First-principles data

We ran GGA-PBEsol on F on an interstitial site at the 90° (edge) 1/2⟨111⟩ dislocation in elemental tantalum (Ta) (space group Im-3m) (Burgers vector b = 1/2⟨111⟩, ξ = ⟨112⟩, glide on (110), linear defect density of 1 per 8.0 Å) and found that its shortest bond length of F at the dislocation core is 2.14 angstrom, its Loewdin partial charge of the fluorine atom at the dislocation core is -0.34 e, its core-centre distance of the minimum-energy site is 2.1 angstrom and its excess Voronoi volume of its most stable site in the clean dislocation core is 6.9 %.